{"compound": "Pd4Si", "space_group": "P4/nbm", "system": "(101) facet, d_slab = 9.1 Å", "method": "r2SCAN meta-GGA", "density of states within about 0.2 eV of the Fermi energy [states/eV per atom]": 0.392}
{"compound": "Hf3Pt2PdZnIn2", "space_group": "Amm2", "system": "(010) surface, 6.4 Å film", "method": "r2SCAN+SOC", "density of states within about 0.2 eV of the Fermi energy [states/eV per atom]": 0.950}
{"compound": "MgZrAg", "space_group": "P4/nmm", "system": "(101) surface, 12.6 Å film", "method": "HSE12", "density of states within about 0.2 eV of the Fermi energy [states/eV per atom]": 0.362}
{"compound": "V3C2", "space_group": "R-3c", "system": "(0001) surface, 4.6 Å film", "method": "r2SCAN meta-GGA", "density of states within about 0.2 eV of the Fermi energy [states/eV per atom]": 0.608}
{"compound": "Y3Ru2Ge4", "space_group": "C2/m", "system": "(010) facet, d_slab = 4.3 Å", "method": "HSE06 hybrid DFT", "remark": "doubtful: the k-mesh, or the interpolation on it, may be too coarse", "density of states within about 0.2 eV of the Fermi energy [states/eV per atom]": 0.621}
{"compound": "ScB4", "space_group": "P4/mbm", "system": "(100) facet, d_slab = 13.8 Å", "method": "HSE06 hybrid DFT", "density of states within about 0.2 eV of the Fermi energy [states/eV per atom]": 0.142}
{"compound": "FeCo3Ge", "space_group": "Cmcm", "system": "(010) facet, d_slab = 14.1 Å", "method": "r2SCAN meta-GGA", "density of states within about 0.2 eV of the Fermi energy [states/eV per atom]": 0.690, "near-E_F spin polarization [%]": -40.51, "largest local magnetic moment (spin contribution) [Bohr magnetons]": 3.014}
{"compound": "W2Si", "space_group": "Fddd", "system": "(010) surface, 8.4 Å film", "method": "N12", "density of states within about 0.2 eV of the Fermi energy [states/eV per atom]": 0.760}
{"compound": "NiCu4Al5", "space_group": "P4/mmm", "system": "(110) surface, 8.3 Å film", "method": "r2SCAN meta-GGA", "density of states within about 0.2 eV of the Fermi energy [states/eV per atom]": 0.273}
{"compound": "Ta4Cr", "system": "(100) slab, thickness ≈ 7 Å, indexed as {210} in the underlying cubic cell, Nb substituted for the outermost Ta", "method": "r2SCAN meta-GGA", "density of states within about 0.2 eV of the Fermi energy [states/eV per atom]": 1.146}
{"compound": "NiCuSn2", "space_group": "P-3m1", "system": "(11-20) facet, d_slab = 8.0 Å", "method": "DFT-LDA", "density of states within about 0.2 eV of the Fermi energy [states/eV per atom]": 0.657}
{"compound": "VRh2Pt", "space_group": "Ama2", "system": "(100) facet, d_slab = 8.6 Å", "method": "r2SCAN+SOC", "density of states within about 0.2 eV of the Fermi energy [states/eV per atom]": 1.044}
{"compound": "Ti3MoN2", "space_group": "C2/m", "system": "(100) facet, d_slab = 8.5 Å", "method": "r2SCAN meta-GGA", "density of states within about 0.2 eV of the Fermi energy [states/eV per atom]": 0.592}
{"compound": "ZrRh3Ge2", "space_group": "P63/mmc", "system": "(10-10) surface, 7.3 Å film", "method": "vdW-DF3-opt1", "density of states within about 0.2 eV of the Fermi energy [states/eV per atom]": 0.661}
{"compound": "Hf4FePt", "space_group": "P4/mcc", "system": "(101) facet, d_slab = 4.2 Å", "method": "DFT (PBEsol)", "density of states within about 0.2 eV of the Fermi energy [states/eV per atom]": 1.199}
{"compound": "Co2AlGe2", "space_group": "P-3m1", "system": "(0001) facet, d_slab = 4.7 Å", "method": "r2SCAN meta-GGA", "density of states within about 0.2 eV of the Fermi energy [states/eV per atom]": 0.460}
{"compound": "NbWMo", "space_group": "C2/m", "system": "(100) surface, 7.8 Å film", "method": "HSE06 hybrid DFT", "density of states within about 0.2 eV of the Fermi energy [states/eV per atom]": 0.679}
{"compound": "CaY3", "space_group": "P63/mmc", "method": "MGGAC", "density of states within about 0.2 eV of the Fermi energy [states/eV per atom]": 2.086}
{"compound": "KCuFCl2", "space_group": "I4/mcm", "system": "(100) facet, d_slab = 3.5 Å", "method": "HSE06 hybrid DFT", "remark": "doubtful", "density of states within about 0.2 eV of the Fermi energy [states/eV per atom]": 0.219}
{"compound": "Hf4Sb2AsP", "system": "(11-20) slab, ca. 8 Å thick", "method": "vdW-DF3-opt2", "density of states within about 0.2 eV of the Fermi energy [states/eV per atom]": 0.649}
{"compound": "ZrTaAg", "space_group": "P4/nmm", "method": "r2SCAN meta-GGA", "density of states within about 0.2 eV of the Fermi energy [states/eV per atom]": 0.858}
{"compound": "Mg5Bi", "system": "(10-10) slab, ~8 Å slab cut parallel to the {11-20} planes of the hexagonal parent structure", "method": "HSEsol", "density of states within about 0.2 eV of the Fermi energy [states/eV per atom]": 0.353}
{"compound": "PdAuCuSn2", "system": "(11-20) slab, roughly 9 angstroms thick, using the ordered phase's crystallographic axes, outermost tin atoms replaced by bismuth", "method": "HSEsol", "density of states within about 0.2 eV of the Fermi energy [states/eV per atom]": 0.275}
{"compound": "HfPtNiIn", "space_group": "F-43m", "system": "(110) surface, 11.3 Å film", "method": "DFT (PBEsol)", "density of states within about 0.2 eV of the Fermi energy [states/eV per atom]": 0.584}